Crystal & System & Method & Remark & Result \\
\hline
gaseous CoCp(PMe3) & name: (cyclopentadienyl)(trimethylphosphine)cobalt & r²SCAN-D4//ωB97X-D3(BJ) & not checked against measurements & vertical ionization energy 6.09 eV; adiabatic ionization energy 5.95 eV \\
gaseous Ni(C2H4)(CO)2 & name: dicarbonyl(ethylene)nickel & CCSD(T)//ωB97X-D3(BJ) & not checked against measurements; a large triples correction & vertical ionization energy 8.40 eV; adiabatic ionization energy 8.01 eV \\
gaseous InCp3 & name: tris(cyclopentadienyl)indium & PBE0-D3(BJ)//ωB97X-D3(BJ) & not checked against measurements & vertical ionization energy 7.67 eV; adiabatic ionization energy 7.32 eV; adiabatic electron affinity (the anion is rearranged) 1.37 eV; anion vertical detachment energy (the anion is rearranged) 2.05 eV \\
gaseous Mg(SiMe3)Cl & name: chloro(trimethylsilyl)magnesium & ωB97M-V//ωB97X-D3(BJ) & not checked against measurements & vertical ionization energy 8.65 eV; adiabatic ionization energy 8.00 eV; adiabatic electron affinity 0.53 eV; anion vertical detachment energy 1.14 eV \\